DFT results

We ran transition-state theory on RPBE//r2SCAN+rVV10 on the reaction Si3H8(g) → Si2H5* + SiH3* (dissociative adsorption) at the two atoms of one dimer (bare Si and bare Si) on otherwise H-covered Si(001)-2×1 (2.36 nm² cell) (remark: r2SCAN+rVV10 missed its lab check on barriers; a lower path may exist) and found that its log10 r (r in s⁻¹ per free site), from the gas phase at 1 Torr and 400 °C is -4.8, its log10 r (r in s⁻¹ per free site), from the gas phase at 1 Torr and 600 °C is -3.5, its log10 r (r in s⁻¹ per free site), from the gas phase at 1 Torr and 800 °C is -2.6 and its log10 r (r in s⁻¹ per free site), from the gas phase at 1 Torr and 1000 °C is -2.0. When the etch step (*O)3Si(CH3) + HF(g) → (*O)2SiF(CH3) + *OH (HF breaking the Si-O back bond) on amorphous SiO2 with 4.1 Si-CH3 per nm² (at the Si that starts bonded to O at 1.61, O at 1.64, O at 1.66 and C at 1.84 Å, whose 1.66 Å bond breaks, 1.45 nm² cell) is calculated with transition-state theory on RPBE//r2SCAN+rVV10 (remark: r2SCAN+rVV10 missed its lab check on barriers; may include the release of crowding strain; one patch of a glass that a learned potential made; one site of one small amorphous model), the log₁₀ of the barrier-crossing rate (s⁻¹ per free site) from the gas phase at 25 °C and 1 Torr is -16.5, the log₁₀ of the barrier-crossing rate (s⁻¹ per free site) from the gas phase at 250 °C and 1 Torr is -8.3, the log₁₀ of the barrier-crossing rate (s⁻¹ per free site) from the gas phase at 600 °C and 1 Torr is -3.9, the log10 of the elementary-step rate constant in s⁻¹ from the adsorbed state at T = 25 °C is -10.0 and the log10 of the elementary-step rate constant in s⁻¹ from the adsorbed state at T = 250 °C is -0.6.